Computed values

Crystal, Method, Energy referenced to the starting point [eV]
"SiO2: α-quartz with 3 C added, structure c0c0ee", r²SCAN, -1.04
"Ru: the Ru(0001) surface with 1 Cu, 1 O and 1 H added, structure 76e4b6", r²SCAN, -2.04
"HfO2: polar orthorhombic HfO2 with 3 O removed, in charge state +2, structure 7b65ba", PBEsol, -0.48
"Ge: germanium with 2 C added and 3 Ge removed, structure 996e73", PBEsol, -0.01